crystal & case & theory & remark & oxygen K-edge photoabsorption cross section at peak 1 of 4 [Mb] & O K-edge XAS peak cross-section (peak 2 of 4) [Mb] & photoabsorption cross-section σ at the 3rd of 4 O K-edge peaks [Mb] & absolute height of the 4th of 4 oxygen K-edge XAS peaks [Mb] \\
\hline
amorphous In2O3 & O atom (neighbours In at 2.08 Å (which has 4 O), In at 2.19 Å (4 O), In at 2.24 Å (5 O), In at 2.29 Å (7 O); 2.55 Å from the defect) at an O vacancy (charge 0; the missing O was bonded to 3 In; nearest metals In at 1.8 Å, In at 1.8 Å, In at 2.5 Å, In at 3.4 Å and In at 3.7 Å), 1 eV broadening, energy scale calibrated to ZnO's measured peak & r²SCAN with half a core hole & not checked against measurements; a learned potential made the glass & 1.20 & 0.87 & 0.72 & 0.55 \\